Computed values

Formula; Symmetry; Method; ΔE(VB1–VB2) [eV]
CaTeF6; Fm-3m, No. 225; r²SCAN; 2.67
Rb2Sr2UO6; C2/m, No. 12; r²SCAN; 0.00
Ag2In2GeO6; C2/m; r²SCAN; 0.93
Rb2K3NaBr6; C2/m, No. 12; r²SCAN+rVV10; 0.00